Computed values

formula & space group & system & theory & remark & result \\
\hline
N on C's site with added H near the interface of nitrided SiO2 on the polar faces of 4H-SiC & - & 6.4 Å into the 4H-SiC from interface 1, the Si face, (0001), of 4H-SiC against nitrided SiO2 & HISS & one site in one model; the passivant doesn't stay bonded at the defect; not checked against measurements & E$_{b}$(H) at constant q = +1 (vs. free H atom, E$_{b}$ > 0 means bound) -0.81 eV \\
Cl-terminated Si$_{0.5}$Ge$_{0.5}$(100)-(2×1) (one Cl per dimer atom) & - & O atom (bonded to 2 Si of the surface; one of 2 alike) of reacted O2 (split into 2 × O (on Si)), surface coverage 0.82 nm⁻² & r2SCAN ΔSCF on r2SCAN+rVV10 geometries & not checked against measurements; one random arrangement of the alloy; other products may be lower & O 1s binding energy shift relative to O bonded to 2 H in gas-phase H$_{2}$O -2.74 eV; initial-state contribution to the O 1s core-level shift relative to O bonded to 2 H in gas-phase H$_{2}$O 1.42 eV; final-state contribution to the O 1s core-level shift relative to O bonded to 2 H in gas-phase H$_{2}$O -4.16 eV \\
interstitial-type F defect near the boundary of non-crystalline SiO$_{2}$ on non-crystalline InGaZnO$_{4}$ & - & depth 1.7 Å in amorphous InGaZnO$_{4}$ measured from interface 2, bonds to 1 Ga and 1 Zn in the +1 charge state and to 1 In and 1 Zn in the -1 state & HISS & one site in one model; shallow levels aren't counted; includes a wider rearrangement of the stack; the defect moves or rebonds away from this site; its depth differs with its charge & thermodynamically stable charge state with E$_{F}$ at the valence band maximum of amorphous InGaZnO$_{4}$ 1 e; stable charge q with the Fermi energy at the amorphous InGaZnO$_{4}$ conduction-band edge -1 e \\
6-layer MoS$_{2}$ with AbA BcB CaC AbA CaC BcB stacking & - & stacking listed bottom to top, anions in uppercase & HSE06 on r2SCAN+rVV10 geometries & not checked against measurements & E$_{VBM}$(Γ) − E$_{vac}$ (top side) -5.679 eV; share of the VBM partial charge density in layer 1 from the bottom 1 %; share of the VBM partial charge density in layer 2 from the bottom 8 %; share of the VBM partial charge density in layer 3 from the bottom 27 %; share of the VBM partial charge density in layer 4 from the bottom 40 %; share of the VBM partial charge density in layer 5 from the bottom 21 % \\
Si(111), with one H on each top Si atom & - & reaction Si-H* + Zr(NMe2)4 → Si-Zr(NMe2)3* + HNMe2 (ligand exchange on a hydrogen-ended surface), 1.15 nm² cell & transition-state theory on HSE06-D3(BJ)//r2SCAN+rVV10 with a ωB97M-V cluster correction & not checked against measurements; a lower path may exist & log10 of the rate constant (s⁻¹) for reaction from the adsorbed state at 100 °C 2.5; log10 of the rate constant (s⁻¹) for reaction from the adsorbed state at 200 °C 4.7; log10 of the rate constant (s⁻¹) for reaction from the adsorbed state at 300 °C 6.1; log10 of the rate constant (s⁻¹) for reaction from the adsorbed state at 400 °C 7.2 \\
a-InGaO (In:Ga = 1:2) & - & metal atom (of those within 4 Å) whose 1s level changes most at interstitial H (charge +1) & HSE06 ΔSCF on r2SCAN geometries & not checked against measurements; a learned potential made the glass; some sites aren't minima in HSE06; some sites include a lasting rearrangement of the glass & 1σ scatter in ΔE$_{B}$(In 3d) over 11 sites where the atom is In 0.28 eV \\
IrSi & Pnma, No. 62 & Fe impurity, chemical-potential range limited by precipitation of the pure elements or by vacancies forming spontaneously, without other compounds as competing phases & RPBE on r2SCAN geometries & the same calculation in r2SCAN missed its lab check; this route is in doubt & Q (V_Ir mechanism, equilibrium, Ir-rich, from the most stable site) 4.22 eV; Q (V_Ir mechanism, equilibrium, Si-rich, from the most stable site) 2.89 eV \\
thermal ALD of Cu on Cu(111) from [CuI]3, then chd & - & doses: 10 Pa for 2 s then 100 Pa for 10 s, with 5 s purges, chd: 1,3-cyclohexadiene & a mean-field microkinetic model on r2SCAN+rVV10//rev-vdW-DF2 (worse than guessing on published processes) & this model missed its lab check; growth may be false or begin too cold, as the functionals may put it too far downhill; unlimited, CVD-like growth from an endless supply of gas & net Cu atom uptake per ALD cycle at 400 °C 0.30 atoms/nm² \\
an In vacancy near the interface of HfO2 on In-terminated InAs(001) & - & 1.0 Å into the InAs from interface 2, the lower cation-terminated (001) face of InAs against HfO2, at a site bonded to 2 As + 2 O & hybrid DFT (HSE06) & one site in one model; the defect moves or rebonds away from this site & total spin magnetisation in charge state -1 0.00 μB; minimum cross-vacancy O-As distance, q = -1 1.77 Å \\
aminated m-HfO$_{2}$(001) carrying 3.8 μ2-NH$_{2}$ and 3.8 μ2-OH per nm² & - & band of the O-H stretch of hydrogen-bonded OH bonded to two Hf and Mo (one mode per cell) at the reacting site after the step N-H* + MoO2Cl2 → N-MoO2Cl* + HCl, cell covering 1.1 square nanometres & DFT (PBEsol) & such values missed their lab check in r2SCAN+rVV10; the product may have lower forms & harmonic frequency 3430 1/cm \\
V_O–F pair near the HfO$_{2}$/GaN(0001) heterointerface & - & 0.8 Å inside the a-HfO$_{2}$ layer, measured from interface 1 with the Ga-face (0001) of GaN & DFT (r2SCAN) & one site in one model; includes a wider rearrangement of the stack; a lower structure may be missing; not checked against measurements & energy gained by binding F, relative to interstitial F 4.2 Å into a-HfO$_{2}$, for E$_{F}$ at the GaN valence-band edge 2.71 eV; E$_{B}$ for F relative to F_i 4.2 Å into a-HfO$_{2}$ (E$_{F}$ at GaN midgap, E$_{B}$ > 0 bound) 2.71 eV \\
H-covered AlN(000$\bar{1}$) surface & - & reaction NH2(g) + H* → NH3(g) (abstraction by a radical) at a surface N atom, θ(H) = 3/4 of atop sites, 1.00 nm² surface cell & rev-vdW-DF2//r2SCAN+rVV10 & r2SCAN+rVV10 missed its lab check on barriers; the barrier may be largely the molecule's release from another site & activation energy from the adsorbed state 0.44 eV; transition-state energy relative to the separated reactants -0.26 eV; reverse barrier from the adsorbed products 0.41 eV \\
the aqueous cleavage of the Ge-O bond of Ge(OH)F2-OSiH3 (a cluster model of SiGe's oxide) by H3PO4 & - & 3 further explicit waters, etchant at 1 mol/L, associative path & PBE0-D3(BJ)/SMD//B3LYP-D4 & this method missed its lab check & complexation free energy at 25 °C (reactant complex minus separated reactants) 9.5 kJ/mol; ΔG at 25 °C from the separated reactants to the first transition state (Ge–O bond formation with hydrogen transfer) 12.9 kJ/mol; ΔG of the first intermediate (adduct) vs. separated reactants at 25 °C -7.5 kJ/mol; ΔG of TS2 vs. separated reactants (Ge–O formation, 25 °C) 5.1 kJ/mol; ΔG of the second intermediate vs. separated reactants (adduct, 25 °C) -12.9 kJ/mol; Gibbs energy ΔG at 25 °C of the third intermediate (an adduct) referenced to infinitely separated reactants -4.6 kJ/mol \\
pristine MgO(100) & - & band of the symmetric N-C stretch of CH3 bonded to N (one mode per cell) at the reacting site after the step SiMe3(NMe2) → SiMe3* + NMe2*, cell covering 1.4 square nanometres & HSE06-D3(BJ) & not checked against measurements; the product may have lower forms & IR intensity per cell from the dynamic dipole normal to the surface 8.5 km/mol \\
ZrC & Fm$\bar{3}$m, No. 225 & rhodium interstitial defect (Rh$_\text{i}$) & PBEsol on r2SCAN geometries & not checked against measurements; it pushes an atom of C off its site & heat of solution of Rh from bulk rhodium 6.25 eV \\
2D NbOClBr of NbOI$_{2}$ type with alternating Cl–Br bridge order and metal pairing across Cl & - & with no polar displacement, on the polar form's lattice & DFT (PBEsol) & not checked against measurements & relative energy (polar phase set to zero) 25.43 meV per 8-atom cell \\